{"formula": "BiLaK₂Se₄", "sg": "No. 10", "xc": "r²SCAN+rVV10", "formation energy [eV atom⁻¹]": -1.51}
{"formula": "SiF", "sg": "P-3m1", "xc": "r²SCAN+rVV10", "shear modulus G [GPa]": 22, "Young's modulus of elasticity [GPa]": 52}
{"formula": "SbOF", "sg": "No. 19", "xc": "hybrid DFT (HSE06)", "computed smallest direct gap [eV]": 4.92}
{"formula": "LiLuO2", "sg": "R-3m", "xc": "DFT (PBE)", "computed bandgap [eV]": 2.85}
{"formula": "Ba₂SeBr₃", "sg": "No. 2", "xc": "rev-vdW-DF2", "remark": "the crystal is unstable", "energy required to release solid Br [eV per Br atom]": 1.26}
{"formula": "Cu₂SrGeSe₄", "sg": "No. 40", "xc": "r²SCAN+rVV10", "formation energy [eV atom⁻¹]": -0.81}
{"formula": "Mn₃KAsSe₂", "sg": "No. 71", "xc": "r²SCAN+rVV10", "crystal density [g cm⁻³]": 4.11, "E_hull (compound itself excluded from the hull) [meV/atom]": 29, "atomisation energy per atom [eV atom⁻¹]": 3.70}
{"formula": "Heusler InPd₂Gd", "xc": "DFT (PBE)", "formation energy [eV atom⁻¹]": -0.78}